Crystal  Case  Theory  Remark  Result
(2 × 2) reconstruction of H-covered GaP(001)  reaction Zn(C2H5)2(g) + H* → ZnC2H5* + C2H6(g) (exchange with a surface group; the molecule's C atom bonds to the surface group's H atom, and the rest of the molecule stays on the surface) at a surface P atom, single H on every dimer, 1.18 nm² surface cell  r²SCAN+rVV10  its k-points omit Γ, so the gap may be too wide  highest occupied level of the slab (before the step, relative to vacuum) -5.05 eV; lowest unoccupied level of the slab (before the step, relative to vacuum) -3.16 eV; highest occupied level of the slab (after the step, with any gaseous product gone, relative to vacuum) -4.83 eV
adsorbed NH₂ on Mo(321) with preadsorbed N(CH₃)₂ at 3.6 per nm²  slab cell with a surface area of 1.11 nm²  optB88-vdW//rev-vdW-DF2  the same calculation in rev-vdW-DF2 missed its lab check on clean surfaces  formation energy (against NH3(g) and H2(g)) -1.22 eV; change in adsorption energy from the clean surface (positive if weaker) 0.53 eV
dissociation of adsorbed SiHCl₃ into adsorbed SiCl₃ and H on Co/Si-terminated CoSi(100) with 20.5 preadsorbed Co atoms per nm²  slab cell with a surface area of 1.17 nm²  RPBE//rev-vdW-DF2  it may split as it lands; the path may rise further; only an estimate, as no saddle converged; further bonds break past the saddle; the reactant is unbound in this method, so this means little  activation barrier from the adsorbed reactant 0.84 eV
amorphous In-Ga-Zn oxide (In:Ga:Zn = 1:3:2)  Ga atom (neighbours O at 1.86, 1.87 and 1.89 Å; H at 1.60 Å; nearest metal Zn at 2.92 Å; 1.6 Å from the defect) at an O vacancy holding one H (charge -1; as H on metal; the missing O was bonded to 2 Ga and 2 Zn; nearest metals Ga at 1.8 Å, Zn at 2.2 Å, Ga at 2.4 Å, Zn at 3.3 Å and Ga at 3.6 Å)  r2SCAN  not checked against measurements; a learned potential made the glass; metals trap two of the electrons, and in HSE06 such forms are almost never as stable as charge +1; without the cell's charged background, about 0.2 eV higher per unit of positive charge; with the core hole its sign may differ  initial-state Ga 1s binding-energy shift (relative to its element's mean in the defect-free film) 0.34 eV; initial-state Ga 1s binding-energy shift (relative to the same atom without the defect) 0.11 eV
Se-doped wurtzite Zn₀.₆₇Mg₀.₃₃O (2.08% anion substitution)  stress-free, one Zn₃₂Mg₁₆O₄₇Se SQS, homogeneous ferroelectric reversal along the path through the layered-hexagonal nonpolar reference  r2SCAN  the same calculation in r2SCAN+rVV10 missed its lab check; real films switch at far lower fields  intrinsic coercive field from the path's steepest slope (forward) 13.7 MV/cm; intrinsic coercive field from the path's steepest slope (backward) 12.7 MV/cm
antipolar o-Hf₀.₅Zr₀.₅O₂ (100) film (Pbca, freestanding, 6 cation layers thick)  indices defined for lattice constants 10.0, 5.2, 5.1 Å, hafnium and zirconium occupying alternate planes, double-sided adsorption with 3 H₂O per side in a 27 Å² cell  HSE06 on r²SCAN+rVV10 geometries  not checked against measurements; some molecules are loosely bound and turn easily; sensitive to the arrangement of H; the k-mesh can miss a band edge  electron affinity (from the bulk band edge, mean of both faces) 1.70 eV
freestanding (010)-oriented ZrO₂ thin film 6 cation layers thick, cut from the ferroelectric orthorhombic Pca2_1 phase  polar axis along c, 2×1 supercell, clean surfaces, 2 Gd substituting for Zr in the second cation layer, 1 O vacancy, both per 54 Å² supercell  one-shot HSE06 on r²SCAN+rVV10 orbitals and geometries  the same calculation in r2SCAN+rVV10 missed its lab check; the doped film is only metastable; the doped film is only metastable with the dopants in the middle; includes a rearrangement of a face with the dopants in the middle  segregation energy from the film's middle (negative if favorable) 0.211 eV per Gd
ligand exchange between [WO₃(OH)]⁻ and C₂H₄O₃ yielding [WO₂(C₂H₂O₃)(OH)]⁻ and H₂O in aqueous solution  ligand, in any protonation state: glycolate  ωB97M-V/C-PCM//B3LYP-D4 with no outer waters  not checked against measurements, and ωB97M-V/SMD's mean absolute error on binding constants is 9.3 log units  log10 of the equilibrium constant at 25 °C 8.1